Simulation summary

r²SCAN run on Ba₂Ca₃Ag₂ in C2/m, (110)-oriented surface, film thickness 4.2 Å finished: ⟨dNN⟩ = 3.126 Å, slab thickness between the outermost nuclei = 3.754 Å, shortest interatomic contact = 3.107 Å
r²SCAN run on Ti₅In₄ in I4/mmm, (110)-oriented surface, film thickness 21.4 Å finished: ⟨dNN⟩ = 2.878 Å, slab thickness between the outermost nuclei = 20.31 Å, shortest interatomic contact = 2.773 Å
r²SCAN run on Zr₃Ti₃Ge₂Si in P6̄2m, (101̄0)-oriented surface, film thickness 12.1 Å finished: ⟨dNN⟩ = 2.656 Å, slab thickness between the outermost nuclei = 10.62 Å, shortest interatomic contact = 2.515 Å
GGA-PBEsol run on AuIn3, (100) film, about 10 Å thick, with Sn for the outermost In finished: ⟨dNN⟩ = 2.798 Å, vertical distance between the top and bottom atoms = 8.559 Å, nearest-neighbour separation between a substitutional atom and the host film = 2.754 Å
r2SCAN+rVV10 run on CoTeBr in Pmmn, two-dimensional (2D) nanosheet, 2 layers thick finished: ⟨dNN⟩ = 2.454 Å, vertical distance between the top and bottom atoms = 13.06 Å, avg. interlayer spacing = 7.528 Å
r2SCAN+D3(BJ) run on BSe in R-3m, sheet, 2 layers finished: ⟨dNN⟩ = 1.886 Å, vertical distance between the top and bottom atoms = 10.62 Å, avg. interlayer spacing = 7.102 Å
GGA-PBEsol run on ScTa₂Ga₄, thin film exposing the (101) face, thickness: approx. 13 Å, indexing: ordered cell, substitution: Zn for outermost Ga finished: ⟨dNN⟩ = 2.654 Å, vertical distance between the top and bottom atoms = 10.83 Å, nearest-neighbour separation between a substitutional atom and the host film = 2.686 Å
HSE06 run on SrCO3 in P21/m, (010) surface, 10.1 Å film finished: ⟨dNN⟩ = 1.521 Å, slab thickness between the outermost nuclei = 9.589 Å, shortest interatomic contact = 1.262 Å
GGA-PBEsol run on Ni5Ge, (100) film, about 11 Å thick, with Pd for the outermost Ni finished: ⟨dNN⟩ = 2.445 Å, vertical distance between the top and bottom atoms = 10.12 Å, nearest-neighbour separation between a substitutional atom and the host film = 2.548 Å
r²SCAN run on TaRh₂Zn in I4/mmm, (100)-oriented surface, film thickness 6.1 Å finished: ⟨dNN⟩ = 2.629 Å, slab thickness between the outermost nuclei = 4.381 Å, shortest interatomic contact = 2.586 Å
r²SCAN run on SrMg₂Sn₂ in P4/nmm, (100)-oriented surface, film thickness 4.7 Å finished: ⟨dNN⟩ = 2.964 Å, slab thickness between the outermost nuclei = 3.016 Å, shortest interatomic contact = 2.806 Å
r²SCAN run on Ca₃Pd₄Bi₂ in C2/m, (001)-oriented surface, film thickness 8.9 Å finished: ⟨dNN⟩ = 2.825 Å, slab thickness between the outermost nuclei = 6.674 Å, shortest interatomic contact = 2.723 Å